Simulation summary

Compound  Space group  Theory  Remark  Result
Si₇AsH₇  P1  the Wannier-Mott model (on r2SCAN's masses and permittivity)  by the Wannier-Mott model  calculated E_b of the optical-gap exciton 0.11 eV
LaIn3O6  R-3  DFT-r2SCAN  -  smallest principal effective mass of holes 3.68 mₑ; maximum eigenvalue of the hole effective-mass tensor 13.54 mₑ; hole density-of-states effective mass 21.43 mₑ; separation ΔE between the top valence band and the next lower band at the hole band edge 0.18 eV; smallest separation ΔE_min to the next band for near-edge hole states 0.00 eV; energy separation between the VBM and the opposite-spin valence band edge 0.00 eV
ZrSiAs  P4/nmm  DFT-r2SCAN  -  lowest principal value of ρ_e-ph at room temperature from the r2SCAN functional 14.46 micro-ohm cm; resistivity anisotropy ρ_max/ρ_min (r2SCAN) 5.99; phonon-limited electrical resistivity at 77 K from the Ziman formula 2.49 micro-ohm cm; phonon-limited temperature coefficient of resistivity α (r2SCAN, 300 K) 0.38 % per K; Drude mean free time of electrons at room temperature from the r2SCAN functional 10.0 fs; Drude plasma frequency calculated with r2SCAN 4.95 eV
NaRhS₂  R3̄m  DFT-r2SCAN  -  calculated band gap 1.17 eV
SrMo2O6  Fm-3m  DFT-r2SCAN  -  mass per unit volume 5.36 g/cc; energy relative to competing phases 74 meV per atom; atomisation energy per atom 5.82 eV per atom; electronic density of states at the Fermi level N(E_F) 0.23 per eV per atom
Sc2SnP  R-3m  r2SCAN, from the optical spectrum  -  free-carrier plasma energy 3.63 eV
TiGeTe  P4/nmm  DFT-PBEsol  -  calculated band gap 0.00 eV
Ta₃O₇  I4̄m2  r2SCAN+rVV10  -  cell volume per atom 13.5 Å^3/atom
LuTeCl  Pmmn  HSE06+D3  -  net magnetization 0.00 Bohr magnetons per atom
Na3SbSeS3  R3m  r2SCAN, of the electrons alone, at long wavelengths  -  index of refraction 2.133; linear birefringence 0.079
CuAlSi₂As₄  I4̄2m  DFT-r2SCAN  -  formation enthalpy -0.21 eV per atom
KNi2Te3  R-3m  r2SCAN+rVV10  -  net magnetization 0.00 Bohr magnetons per atom